## magnesium niobate (Pbcn), hydrogen interstitial (H<sub>i</sub>)
DD-RSH-CAM results
zero phonon line (hole capture at charge 0): 4.71 eV
relaxation energy (hole capture at charge 0): 1.07 eV
mean phonon energy (hole capture at charge 0): 90 meV
lower bound on the Huang Rhys factor (hole capture at charge 0): 11.9
classical barrier to nonradiative capture (hole capture at charge 0): 3.09 eV
emission peak if radiative (hole capture at charge 0): 3.64 eV

## HfMn (Fd-3m), neutral Mn vacancy, site 16c at 0 0 0, Mn-rich
DFT-r2SCAN results
defect formation energy: 2.2 eV

## Y<sub>2</sub>SrS<sub>4</sub> (Pnma), fluorine dopant on a sulfur site (FS), site 4c at 0.48 0.25 0.28
r2SCAN with HSE06 band edges results
transition level above valence band (+1/0): 2.73 eV
transition level below conduction band (+1/0): 0.03 eV

## NiTe2 (Pa-3)
DFT-r2SCAN results
states at Fermi level with spin-orbit coupling: 0.17 per eV per atom